Computed values

tetragonal AsBa4ITe2 [I4/mmm, No. 139] | PBE0+SOC | theoretical band gap: 1.9 eV
tetragonal zirconium vanadium germanide (ZrVGe) [P4/nmm, No. 129] | PET-OMat-S (machine-learned potential) | Γ-point frequency of the computational cell's topmost phonon branch: 291.7 cm-1